Calculated properties

lithium gallium manganese oxide (LiGaMn₂O₆) in R3, rhombohedral / LAK (remark: doubtful: it includes the strain energy of another functional's geometry) / enthalpy of formation -2.12 eV per atom
AgAu3Al4O8 in Imm2 / AM05 (remark: doubtful: it includes the strain energy of another functional's geometry) / enthalpy of formation -1.89 eV per atom
silver oxide (Ag₃O) in P-31m, trigonal / BEEF-vdW / enthalpy of formation -0.10 eV per atom
chromium manganese selenide (CrMnSe₄) in P2/m, monoclinic, sheet, 1 layer / r²SCAN+rVV10 / enthalpy of formation -0.61 eV per atom
lanthanum iridium oxide (La₃IrO₇) in Cmcm, orthorhombic / r²SCAN+rVV10 (remark: doubtful: it includes the strain energy of another functional's geometry) / enthalpy of formation -2.91 eV per atom
intermetallic Ru₂CoAl₃ in I4/mmm, tetragonal / HSE06 / enthalpy of formation -0.73 eV per atom
TiCu2 in Cmcm / HSE06 (remark: doubtful: it includes the strain energy of another functional's geometry) / enthalpy of formation -0.06 eV per atom
In₃GaAl₂As₅P in Cm, monoclinic / PBEsol / enthalpy of formation -0.29 eV per atom
intermetallic Nb₂CrW₂ in C2/m, monoclinic / HSE06 (remark: doubtful: it includes the strain energy of another functional's geometry) / enthalpy of formation 0.22 eV per atom
ordered TiI₂.₅Br₀.₅ in Amm2, orthorhombic / rev-vdW-DF2 / enthalpy of formation -1.21 eV per atom
FeCo₄PdPt₅Cu in Pm, monoclinic / r²SCAN / enthalpy of formation -0.17 eV per atom
intermetallic Y₃PtPd₂In₃ in P-62m, hexagonal / MACE-MPA-0 (machine-learned potential) / enthalpy of formation -0.88 eV per atom
FeNbGe2 in P4/nmm / HSE06 (remark: doubtful: it includes the strain energy of another functional's geometry) / enthalpy of formation -0.35 eV per atom
Ti2Pd3 in Cmcm / HSE06 (remark: doubtful: it includes the strain energy of another functional's geometry) / enthalpy of formation -0.73 eV per atom
ordered Si₀.₅Ge₀.₃Sn₀.₂ in Cm, monoclinic / TM (remark: doubtful: it includes the strain energy of another functional's geometry) / enthalpy of formation 0.07 eV per atom
intermetallic V₃Mn₂Co in P4/mmm, tetragonal / SevenNet-0 (machine-learned potential) / enthalpy of formation -0.23 eV per atom